First-principles data

r2SCAN+rVV10 predicts that monoclinic Cs₃TbY₂S₆ (space group C2/m) has a splitting of the top two valence bands of 0.00 eV.
r2SCAN meta-GGA gives orthorhombic CaAg₂SiS₄ (space group I222) a splitting of the top two valence bands of 1.81 eV.
r2SCAN meta-GGA gives monoclinic CsAsIF₃ (space group C2/m) a splitting of the top two valence bands of 0.47 eV.
r2SCAN+rVV10 predicts that TlBiCu2Cl6 (space group R-3) has a splitting of the top two valence bands of 0.00 eV.
r2SCAN+rVV10 gives tetragonal ordered PbTe₀.₈Se₀.₂ (space group I4/mmm) a splitting of the top two valence bands of 0.05 eV.
r2SCAN+rVV10 predicts that triclinic C₉H₁₃N₅O₃ (space group P1̄) has a splitting of the top two valence bands of 0.02 eV.
r2SCAN+rVV10 gives orthorhombic CICl₂F₃ (space group Cmce) a splitting of the top two valence bands of 0.00 eV.
r2SCAN+rVV10 predicts that CsTlPbS2 (space group C2/m) has a splitting of the top two valence bands of 0.18 eV.
r2SCAN+rVV10 predicts that Rb3TlCl6 (space group P21/c) has a splitting of the top two valence bands of 0.00 eV.
r2SCAN+rVV10 predicts that cubic FrCl (space group Pm3̄m) has a splitting of the top two valence bands of 0.00 eV.
r2SCAN meta-GGA predicts that orthorhombic Sr₂Bi₂O₅ (space group Pnma) has a splitting of the top two valence bands of 0.00 eV.
r2SCAN meta-GGA gives rhombohedral LiScIn₄S₈ (space group R3m) a splitting of the top two valence bands of 0.00 eV.